## InP (110) surface, otherwise clean, reaction H2(g) + Cl* → H* + HCl(g) (exchange with a surface group; the molecule's H atom bonds to the surface group's Cl atom, and the rest of the molecule stays on the surface) at a surface In atom, a neighbouring P bears H, 1.47 nm² cell
HSE06-D3(BJ)//r2SCAN+rVV10 results
remark: not checked against measurements; the products lie above the transition state; the saddle covers only part of the step
activation barrier (from the start of the path): 0.55 eV
transition-state energy (relative to the separated reactants): 0.41 eV
overall barrier (largest rise from any state to a later one, desorption included): 1.38 eV

## α-cristobalite SiO2(101) with a single-silanol surface concentration of 4.9 × 10¹⁴ cm⁻², reaction Si-O-H* + SiMe3(NMe2) → Si-O-SiMe3* + HNMe2 (next cycle's ligand exchange; following O-H* + SiCl4 → O-SiCl3* + HCl and then O-SiCl3* + H2O → O-SiCl2(OH)* + HCl and then O-SiCl2(OH)* + H2O → O-SiCl(OH)2* + HCl and then O-SiCl(OH)2* + H2O → O-Si(OH)3* + HCl; the grafted Si is bonded to one O of the surface), 1.63 nm² cell
r2SCAN+rVV10 results
zero-point correction to the activation barrier (from the adsorbed state): 0.03 eV
zero-point correction to the transition-state energy (relative to the separated reactants): 0.03 eV
zero-point correction to the adsorption energy before reaction: 0.00 eV
zero-point correction to the reaction energy (from the separated reactants to the separated products): 0.06 eV

## HfCp(NMe2)3 adsorbed on θ-TaN(0001), with a full layer of NH in the places of the next N, coverage 1.12 per nm², intact
r2SCAN+rVV10 results
remark: an idealized termination
shortest nonbonded distance from adsorbate H to surface H: 2.02 Å
largest change in Hf-C bond length on adsorption: -0.048 Å
largest change in Hf-N bond length on adsorption: 0.022 Å

## reaction Ir(hfac)(CO)2* → Ir(hfac)(CO)* + CO* on Ir(100), hfac: hexafluoroacetylacetonate
r2SCAN+rVV10//rev-vdW-DF2 results
remark: the same calculation in rev-vdW-DF2 missed its lab check; the barrier may be too low, as DFT didn't follow the whole path; it probably has a faster way to split
activation barrier from the adsorbed reactant: 0.11 eV
energy of the transition state relative to the gas-phase reactant: -4.13 eV

## molecule of O2 occupying an interstice in an amorphous oxide of In and Ga in the atomic ratio 1:5, at a site beside a void where it rests at charge 0 as a triplet O2 molecule, with O bonded to In at 2.55 Å, and O bonded to no metal
r²SCAN results
remark: a learned potential made the glass; not checked against measurements, and a related check on crystals missed; one site in one model; includes a lasting rearrangement of the glass
transition level below conduction band (0/-2): 0.73 eV
transition level below conduction band (0/-1): 0.97 eV

## non-crystalline Si2N2O, reaction Si-O + CH3OH → Si-OCH3 + H-O of one molecule with one Si-O bond, at one 1.63 Å bond picked for a low transition state and for a low product, with the attacked Si bonded to 3 O and 1 N, and the leaving O to 2 Si at an angle of 120° to the bond
r2SCAN+rVV10 results
remark: a learned potential made the glass; the attacked bond doesn't fully break
zero-point correction to the transition-state energy (relative to the free gas and the empty glass): 0.02 eV
zero-point correction to the reaction energy (from the free gas and the empty glass): 0.11 eV

## amorphous Ga-Zn oxide (Ga:Zn = 1:1), O atom (bonded to 2 Ga and 2 Zn; 3.28 Å from the defect) at an O vacancy holding one H (charge +1; as H on metal; the missing O was bonded to 2 Ga and 1 Zn; nearest metals Ga at 1.8 Å, Ga at 1.9 Å, Zn at 2.6 Å, Zn at 2.9 Å and Ga at 3.3 Å)
HSE06 on r2SCAN geometries results
remark: such values missed their lab check; a learned potential made the glass
quadrupole coupling C_Q of ¹⁷O: -2.52 MHz

## reaction Ni(dmap)2* → Ni(dmap)* + dmap* on Ni/Si-terminated NiSi(111) precovered with 2.6 Si per nm², 1.54 nm² cell, dmap: 1-dimethylamino-2-propoxide
harmonic transition-state theory on rev-vdW-DF2 results
remark: this method missed its lab check on clean surfaces' barriers; the path may rise further; only an estimate, as no saddle converged; may be too fast, as any rise to the separated fragments isn't counted
log10 of the forward rate constant in s⁻¹ (200 °C): 10.7
log10 of the forward rate constant in s⁻¹ (300 °C): 10.9
log10 of the forward rate constant in s⁻¹ (400 °C): 11.1
log10 of the reaction probability per collision from the gas (300 °C): 0.0

## Ni(CH2CHCH2)(a) → Ni(a) + CH2CHCH2(a) on the NiAl(100) surface terminated by Al
r2SCAN+rVV10//rev-vdW-DF2 results
remark: the same calculation in rev-vdW-DF2 missed its lab check
activation barrier from the adsorbed reactant: 1.09 eV

## anatase-type TiO2–HfO2 superlattice with (100) stacking, 2 and 1 cation planes in turn, stress-free, space group C2/m, the ideal anatase cell's axes, single domain at 0 K and fixed strain
LDA results
remark: the same calculation in r2SCAN+rVV10 missed its lab check; functionals give different space groups
mean static permittivity: 42.9
static permittivity normal to the layers: 41.2
static permittivity along a: 41.2
static permittivity along b: 63.7
static permittivity along c: 23.7

## Ni2Al3 (P-3m1), F at a vacancy of Ni near Ni on Al's site, replacing one 2d Al atom
r2SCAN + defect scattering theory results
remark: not checked against measurements; another form has nearly the same energy
residual resistivity in the dilute limit (averaged over directions): 37.7 μΩ cm per at.%
residual resistivity in the dilute limit (along a): 29.1 μΩ cm per at.%
residual resistivity in the dilute limit (along c): 54.9 μΩ cm per at.%

## TiSi2 (Fddd), S migration by the interstitial mechanism, at rest S takes a site of Si and pushes that atom out, with a the shortest axis and c the longest, in the slowest direction, along [100]
RPBE + harmonic transition-state theory on rescaled r2SCAN geometries and vibrations results
remark: not checked against measurements; the lowest interstitial has a host atom off its site, which may take a high barrier to reach; most of the impurity would be trapped at vacancies, so a measured diffusivity would be lower
log10 of the diffusivity in m²/s (800 °C): -12.4
log10 of the diffusion prefactor D0 in m²/s (400 °C): -7.4